Computed values

r2SCAN+rVV10 run on Cs2NaBiBr6 [P21/c, no. 14] finished: Vzz at the Cs nucleus = 2.92 ×10²¹ V/m², EFG asymmetry parameter η at the Cs site = 0.32, unsigned quadrupole coupling constant (QCC) of Cs = 0.242 MHz, highest zero-field quadrupole resonance frequency of the Cs nuclei = 0.051 MHz, Vzz at the Na nucleus = 0.103 ×10²¹ V/m², EFG asymmetry parameter η at the Na site = 0.21
r2SCAN+rVV10 run on C10H9BrCuNS [P-1, no. 2] finished: me* (15° from [100]) = 5.2 m0, me* at 9° from [111] = 13 m0, me* at 23° from [11−1] = 19 m0